r2SCAN predicts that a Si dangling bond (backed by two Si and one Ge, a model of the Pb1 centre) near the interface of SiO$_{2}$ on fully strained Si$_{0.5}$Ge$_{0.5}$(001) (a$_{∥}$ = a_Si) (1.0 Å into the Si0.5Ge0.5 from interface 1, total charge -1, reaction: Si-H → bare Si + H in a nearby bond) (remark: one path at one site in one model; the bonds that change differ from those named; the same calculation in HSE06 missed its lab check) has an energy of the transition state relative to the neutral passivated site alone and an electron at the conduction edge of Si0.5Ge0.5 of 2.37 eV and an energy of the final state relative to the neutral passivated site alone and an electron at the conduction edge of Si0.5Ge0.5 of 2.07 eV.